{"compound": "MgY2NiAg", "space_group": "Cmmm", "system": "+4.5% equibiaxial strain in (100)", "method": "r2SCAN meta-GGA", "density of states within about 0.2 eV of the Fermi energy [states/eV per atom]": 0.770}
{"compound": "B2 NbRu", "method": "PW91", "density of states within about 0.2 eV of the Fermi energy [states/eV per atom]": 1.504, "average Fermi velocity [10⁵ m/s]": 3.254}
{"compound": "HfCoNiSi2", "space_group": "I-4m2", "system": "+1% uniaxial deformation along [110], cell otherwise fixed", "method": "DFT (PBEsol)", "density of states within about 0.2 eV of the Fermi energy [states/eV per atom]": 0.668, "spin polarization P close to the Fermi level [%]": 3.27, "largest local spin magnetic moment μ_spin [μB]": 0.369, "E_strain [meV per atom]": 0.955, "uniaxial stress (tension positive) [GPa]": 2.846}
{"compound": "ZrHfCN", "space_group": "Cm", "system": "+3% biaxial strain in the (010) plane, other dimensions held", "method": "LAK", "density of states within about 0.2 eV of the Fermi energy [states/eV per atom]": 0.242}
{"compound": "Fe3AuZn2", "space_group": "P-3m1", "method": "DFT (PBEsol)", "density of states within about 0.2 eV of the Fermi energy [states/eV per atom]": 0.635, "spin polarization P close to the Fermi level [%]": -43.31, "largest local spin magnetic moment μ_spin [μB]": 2.431}
{"compound": "La8Te", "space_group": "P-62m", "system": "under +4.5% shear between [11-20] and [1-100]", "method": "DFT (PBEsol)", "density of states within about 0.2 eV of the Fermi energy [states/eV per atom]": 1.481, "E_strain [meV per atom]": 2.701, "τ_shear [GPa]": 0.563}
{"compound": "Ta2Nb3C2N3", "space_group": "Amm2", "system": "+2% equibiaxial strain in (001)", "method": "r2SCAN meta-GGA", "density of states within about 0.2 eV of the Fermi energy [states/eV per atom]": 0.494, "E_strain [meV per atom]": 18.70, "average in-plane stress (tensile positive) [GPa]": 13.34}
{"compound": "Sr2RuSnO6", "space_group": "P4/mmm", "method": "rVV10", "density of states within about 0.2 eV of the Fermi energy [states/eV per atom]": 0.288, "spin polarization P close to the Fermi level [%]": -71.38, "largest local spin magnetic moment μ_spin [μB]": 1.417}